DFT results

Task: estimate the r2SCAN+U result for Sr4Co3RuO12 (Pnnm).
Answer: density 5.75 g/cm³, energy above the convex hull of competing phases 31 meV/atom and DOS(E$_{F}$) 0.15 per eV per atom

Task: estimate the r2SCAN+rVV10 result for TaOI$_{2}$Br (C2/m).
Answer: density 6.04 g/cm³, energy above the convex hull of competing phases 7 meV/atom and atomization energy per atom 4.50 eV per atom

Task: estimate the r²SCAN result for Ba$_{2}$HfNbTe$_{6}$ (P4/mmm).
Answer: density 6.25 g/cm³, energy above the convex hull of competing phases 249 meV/atom, atomization energy per atom 4.11 eV per atom and DOS(E$_{F}$) 0.46 per eV per atom

Task: estimate the r2SCAN+rVV10 result for Zn$_{3}$O$_{2}$S (P2$_{1}$).
Answer: density 5.03 g/cm³, energy above the convex hull of competing phases 45 meV/atom and atomization energy per atom 3.69 eV per atom

Task: estimate the r²SCAN result for Ga$_{7}$C (P1).
Answer: density 5.61 g/cm³, energy above the convex hull of competing phases 35 meV/atom, atomization energy per atom 3.40 eV per atom and DOS(E$_{F}$) 0.19 per eV per atom

Q: What does r²SCAN give for V$_{2}$Pd$_{3}$ (Immm)?
A: The density is 9.62 g/cm³, the energy above the convex hull of competing phases is 15 meV/atom, the atomization energy per atom is 4.61 eV per atom and the DOS(E$_{F}$) is 0.87 per eV per atom.

Task: estimate the r²SCAN result for BaMn$_{2}$P$_{2}$ (I4/mmm).
Answer: density 4.82 g/cm³, energy above the convex hull of competing phases -225 meV/atom and atomization energy per atom 4.10 eV per atom

Task: estimate the r2SCAN+U result for Ni$_{3}$TiO$_{5}$ (P3).
Answer: density 5.74 g/cm³ and energy above the convex hull of competing phases 49 meV/atom

Q: What does r2SCAN+rVV10 give for SnMoO$_{5}$ (I$\bar{4}$m2)?
A: The density is 4.97 g/cm³, the energy above the convex hull of competing phases is 126 meV/atom and the atomization energy per atom is 5.29 eV per atom.

Task: estimate the r²SCAN result for Heusler Rh$_{2}$MnSi.
Answer: density 9.11 g/cm³, energy above the convex hull of competing phases -15 meV/atom, atomization energy per atom 5.42 eV per atom and DOS(E$_{F}$) 0.27 per eV per atom

Q: What does r2SCAN+U give for Mn4Fe6O15 (C2/c)?
A: The density is 5.19 g/cm³ and the energy above the convex hull of competing phases is 31 meV/atom.

Task: estimate the r2SCAN+rVV10 result for PdTa$_{2}$O$_{7}$ (P2$_{1}$/c).
Answer: density 8.49 g/cm³, energy above the convex hull of competing phases 14 meV/atom and atomization energy per atom 6.44 eV per atom

Q: What does r2SCAN+rVV10 give for PtSi2P4 (P21/c)?
A: The density is 5.15 g/cm³, the energy above the convex hull of competing phases is 144 meV/atom and the atomization energy per atom is 4.57 eV per atom.

Task: estimate the r2SCAN+rVV10 result for NiFeAl$_{2}$S$_{5}$ (Pnma).
Answer: density 3.29 g/cm³, energy above the convex hull of competing phases 42 meV/atom and atomization energy per atom 4.53 eV per atom

Q: What does r2SCAN+rVV10 give for BeSn$_{2}$N$_{2}$ (P2$_{1}$)?
A: The density is 6.44 g/cm³, the energy above the convex hull of competing phases is 69 meV/atom, the atomization energy per atom is 4.45 eV per atom and the DOS(E$_{F}$) is 0.11 per eV per atom.

Q: What does optB86b-vdW give for carbon dioxide (CO$_{2}$) (Ima2)?
A: The density is 1.92 g/cm³ and the energy above the convex hull of competing phases is 271 meV/atom.
Experiment gives CO2 (cubic, Pa-3) a density of 1.56 g/cm³ (194 K).

Task: estimate the r2SCAN+U result for double perovskite bismuth iron chromium oxide.
Answer: density 8.42 g/cm³ and energy above the convex hull of competing phases 20 meV/atom

Task: estimate the r2SCAN+rVV10 result for HgBeTe2 (P42/m).
Answer: density 5.98 g/cm³, energy above the convex hull of competing phases 118 meV/atom and atomization energy per atom 2.60 eV per atom

Task: estimate the r²SCAN result for Mg$_{2}$HgO$_{3}$ (R$\bar{3}$m).
Answer: density 6.98 g/cm³, energy above the convex hull of competing phases 23 meV/atom and atomization energy per atom 4.16 eV per atom

Q: What does r²SCAN give for YCuMgO$_{3}$ (R3m)?
A: The density is 4.43 g/cm³ and the atomization energy per atom is 5.71 eV per atom.

Task: estimate the r2SCAN+rVV10 result for FeInIrS$_{5}$ (C2/m).
Answer: density 5.61 g/cm³, energy above the convex hull of competing phases 81 meV/atom, atomization energy per atom 4.35 eV per atom and DOS(E$_{F}$) 0.16 per eV per atom

Task: estimate the r2SCAN+rVV10 result for NbVO4F2 (P-1) (no spin).
Answer: density 4.23 g/cm³ and atomization energy per atom 5.96 eV per atom

Task: estimate the r²SCAN result for Mn3FePt2 (Cmmm).
Answer: density 12.00 g/cm³, energy above the convex hull of competing phases 60 meV/atom, atomization energy per atom 4.77 eV per atom and DOS(E$_{F}$) 0.37 per eV per atom

Task: estimate the r²SCAN result for CaLaO$_{2}$ (R$\bar{3}$m).
Answer: density 5.68 g/cm³, energy above the convex hull of competing phases 87 meV/atom, atomization energy per atom 5.98 eV per atom and DOS(E$_{F}$) 0.34 per eV per atom

Task: estimate the r²SCAN result for Sn$_{2}$C (I4$_{1}$/amd).
Answer: density 6.35 g/cm³, energy above the convex hull of competing phases 867 meV/atom, atomization energy per atom 3.84 eV per atom and DOS(E$_{F}$) 0.29 per eV per atom

Q: What does r2SCAN+U give for CsFeO$_{2}$ (Pbcm)?
A: The density is 4.88 g/cm³.

Task: estimate the r2SCAN+rVV10 result for MgMo$_{2}$Se$_{7}$ (P1).
Answer: density 5.23 g/cm³, energy above the convex hull of competing phases 170 meV/atom and atomization energy per atom 3.86 eV per atom

Q: What does r2SCAN+U give for CaMg2VO4 (R-3m)?
A: The density is 4.01 g/cm³ and the energy above the convex hull of competing phases is 78 meV/atom.

Q: What does r2SCAN+rVV10 give for Co$_{2}$PtS$_{3}$ (I4/mmm)?
A: The density is 7.39 g/cm³, the energy above the convex hull of competing phases is 216 meV/atom, the atomization energy per atom is 4.52 eV per atom and the DOS(E$_{F}$) is 0.45 per eV per atom.

Q: What does r²SCAN give for BaSnMoO$_{6}$ (Pna2$_{1}$)?
A: The density is 5.93 g/cm³, the energy above the convex hull of competing phases is 153 meV/atom and the atomization energy per atom is 5.42 eV per atom.

Q: What does r2SCAN+U+rVV10 give for BiCoGeO$_{5}$ (Pbam)?
A: The density is 7.88 g/cm³ and the energy above the convex hull of competing phases is 16 meV/atom.

Task: estimate the r²SCAN result for Cs$_{5}$BaMg$_{6}$Mn$_{6}$Bi$_{12}$ (Pmmm).
Answer: density 6.12 g/cm³, energy above the convex hull of competing phases 18 meV/atom, atomization energy per atom 2.51 eV per atom and DOS(E$_{F}$) 0.25 per eV per atom